Computed values

TaW5Cr (Fmm2, no. 42) was studied in DFT-PBEsol (remark: without LO-TO splitting), where its maximum zone-center phonon frequency (no LO-TO splitting) equals 296 cm^-1.

Within DFT-r2SCAN, MoNi4 (I4/m, no. 87) ([110] axis strained by +1.5%, remaining dimensions unchanged) is found to have a mean NN distance of 2.513 Å, a smallest first-neighbour distance of molybdenum of 2.522 Å and a longest Mo–neighbour distance in the first coordination sphere of 2.573 Å.

In3Ga2N4As (I-4m2, no. 119) was studied in DFT-HSE06, where its theoretical VBM–CBM gap equals 0.00 eV.

Within DFT-r2SCAN, La4AlSiNO8 (P2_1/c, no. 14) is found to have a compression modulus of 120 GPa.

Within GW (G0W0@PBEsol), ScNbF8 (Amm2, no. 38) is found to have an E_onset (α = 10 μm⁻¹) of 8.959 eV, a 589 nm reflectivity of 4.827 %, an index of refraction at 589 nm of 1.563, a k at 589 nm of 0.000, an index of refraction at 193 nm of 1.683 and a k at 193 nm of 0.000.

NbVRu4Zn2 (P4/mmm) was studied in DFT-PBEsol, where its volume per atom equals 13.7 Å3/atom.

Within DFT-r2SCAN, Mg2HfTiIr2Zn2 (P-4m2) is found to have a DOS within ~0.2 eV of E_F of 0.608 states/eV per atom, a G_VRH of 55.70 GPa, a modulus of elasticity (Hill average) of 148.2 GPa, a stiffness matrix element C11 of 238.7 GPa, a stiffness matrix element C12 of 70.02 GPa and a stiffness matrix element C13 of 126.7 GPa.

Mg8TiSi3O16 (Pm, no. 6) was studied in SOGGA (remark: doubtful: it includes the strain energy of another functional's geometry), where its ΔH_f equals -2.85 eV/atom.

GaAlBAs3 (Cm, no. 8) was studied in DFT (LDA), where its electron band mass equals 0.33 m₀.

Within DFT-r2SCAN, ZnS (P63mc) (at 5 GPa) is found to have an electron band mass of 0.20 m₀. In the lab, ZnS (phase not stated) at ambient pressure shows an electron mass of 0.28 m_e (300 K).

CrReO6 (P4/mmm) was studied in DFT-PBEsol, where its ΔH_f equals -1.51 eV/atom.

FeRh2Al (P4/mmm, no. 123) was studied in DFT-PBEsol, where its volume per atom equals 13.0 Å3/atom.

BaSrNi2Rh4In8 (P2/m, no. 10) was studied in DFT-PBEsol, where its ΔH_f equals -0.33 eV/atom.

HgMg5Se4Te2 (P3m1) was studied in DD-RSH-CAM, where its theoretical lowest direct bandgap equals 1.733 eV.

CaAl2 (R-3m, no. 166) was studied in DFT-PBEsol, where its theoretical VBM–CBM gap equals 0.00 eV.

Cu3Au-type Ni3In (ferromagnetic (111) planes stacked antiferromagnetically) was studied in DFT-PBEsol, where its volume per atom equals 12.4 Å3/atom.

Within DFT-PBEsol, NaLuCo4O8 (F-43m, no. 216) is found to have a theoretical VBM–CBM gap of 0.81 eV.

TiMoCo6 (P-6m2, no. 187) ((0001) plane strained biaxially by -3%, remaining dimensions unchanged) was studied in DFT-r2SCAN, where its DOS within ~0.2 eV of E_F equals 0.728 states/eV per atom, its E_strained − E_unstrained equals 44.71 meV/atom and its mean in-plane stress (negative in compression) equals -22.69 GPa.

1T-HfS2 (P-3m1) (+1% uniaxial strain along [0001]) was studied in DFT-r2SCAN, where its electron band mass equals 0.60 m₀.

Sn2Ge2SeTe3 (I4/mmm, no. 139) was studied in DFT (LDA), where its theoretical VBM–CBM gap equals 0.00 eV.

CoCuAl2 (I4/mmm, no. 139) (under uniaxial strain of +2% in the [110] direction) was studied in DFT-r2SCAN, where its a-axis length equals 4.062 Å, its unit-cell edge length c equals 11.72 Å, its calculated density equals 6.063 g/cm^3, its mean NN distance equals 2.468 Å, its smallest first-neighbour distance of aluminum equals 2.457 Å and its longest Al–neighbour distance in the first coordination sphere equals 2.930 Å.

HfZr3Co4Fe4In4 (P-43m, no. 215) was studied in DFT-r2SCAN, where its volume per atom equals 14.9 Å3/atom.

Within PET-OMat-S (machine-learned potential), Cu3Rh2PtNi2 (Cm) is found to have a compression modulus of 186 GPa.

Sb2Ga2SSe5 (Cm, no. 8) was studied in r2SCAN+D3(BJ), where its volume per atom equals 24.3 Å3/atom.

CdMnOS (P4/nmm, no. 129) was studied in DFT-r2SCAN (remark: not the ground state), where its volume per atom equals 17.4 Å3/atom.

Within BLYP, Zr4Pd5In (P4/mmm, no. 123) (remark: doubtful: it includes the strain energy of another functional's geometry) is found to have a ΔH_f of -0.58 eV/atom.

Within DFT-HSE06, Pb2SeS (P4/mmm, no. 123) (+3% shear deformation between [001] and [110]) is found to have a mean NN distance of 3.036 Å, a smallest first-neighbour distance of lead of 3.036 Å and a longest Pb–neighbour distance in the first coordination sphere of 3.038 Å.

Ba2PtPdSn4 (Amm2, no. 38) was studied in r2SCAN+rVV10 (remark: doubtful: it includes the strain energy of another functional's geometry), where its ΔH_f equals -0.82 eV/atom.

LiSc2Ni (P4/mmm, no. 123) was studied in DFT-r2SCAN, where its volume per atom equals 18.9 Å3/atom.

FeGa4Al (I4/mcm, no. 140) ([110] axis strained by +3%, remaining dimensions unchanged) was studied in DFT-r2SCAN, where its DOS within ~0.4 eV of E_F equals 0.394 states/eV per atom, its spin polarization near E_F equals -34.60 % and its maximum atom-resolved spin moment equals 1.668 μ_B.

BeZn3S4 (P-43m) was studied in AK13, where its direction-averaged hole mass m_h (harmonic mean) equals 0.603 m₀.

Within DFT-HSE06, CaB2O3F2 (P31m) is found to have a calculated density of 3.243 g/cm^3, a mean NN distance of 1.571 Å, an a-axis length of 4.407 Å, a unit-cell edge length c of 4.495 Å and a ⟨d⟩ from the Ca site to its 9 NNs of 2.589 Å.